{"formula": "BrCaO", "sg": "#12", "xc": "DD-r2SCANH", "calculated electronic band gap [eV]": 6.32}
{"formula": "C4LaY", "sg": "#65", "xc": "HSEsol", "calculated electronic band gap [eV]": 0.00}
{"formula": "silicon carbide", "sg": "#44", "case": "P = 10 GPa", "experimental value": "SiC (4H, P63mc) at ambient pressure: band gap 3.26 eV (below 5 K)", "xc": "HSE06", "calculated electronic band gap [eV]": 1.18}
{"formula": "Y3HfO", "sg": "Pm-3m", "xc": "HSE06", "calculated electronic band gap [eV]": 0.00}
{"formula": "BiSb3Se6", "sg": "#31", "xc": "rVV10", "calculated electronic band gap [eV]": 0.75}
{"formula": "InMoO4", "sg": "#109", "xc": "HSE06", "remark": "doubtful", "calculated electronic band gap [eV]": 1.93}
{"formula": "PtSSnTe3", "sg": "#156", "case": "-0.5% [11-20] uniaxial strain", "xc": "rev-vdW-DF2", "calculated electronic band gap [eV]": 0.00}
{"formula": "Mo4Ir3Pt", "sg": "Fmm2", "xc": "v2-sregTM", "calculated electronic band gap [eV]": 0.00}